* low-density amorphous InGaZnO4 (5.24 g/cm³), O atom (bonded to 2 Ga and 1 Zn; 3.70 Å from the defect) at interstitial H (charge -1; as H on metal; nearest metals Zn at 1.6 Å, Zn at 1.7 Å, In at 3.3 Å, Zn at 3.4 Å and Zn at 3.4 Å): HSE06 on r²SCAN geometries (remark: such values missed their lab check; a learned potential made the glass; usually not the lowest form at this charge) quadrupole coupling C_Q of ¹⁷O 5.49 MHz